4H-SiC, vacancy–F complex (Va(C)–F(C)), 4H polytype, charge +2, C1 symmetry, atom: the defect's F, with 2 Si as neighbours / r2SCAN / Einstein frequency along the stiffest axis (all other atoms fixed) 310 cm-1 / second-highest vibrational wavenumber from the single-atom partial Hessian (all other atoms frozen) 272 cm-1 / single-atom vibrational frequency in the softest direction with all other atoms frozen 244 cm-1 / highest local vibrational mode (LVM) frequency with only this atom allowed to move (96-site supercell, single-k-point sampling) 305 cm-1